Calculated properties

Compound, Symmetry, Theory, Result
Li2BaGeSe4, I-42m, r²SCAN+rVV10, volume 25 Å³/atom
GaP–GaAs alloy (20% GaAs) doped with Zn to 10^19.3 cm⁻³ and grown at 1000 °C at anion share 0.48, -, HSE (33% exact exchange) defect energies in mass action, log10 of the holes per cm³ 19.29; supersaturation -0.171 eV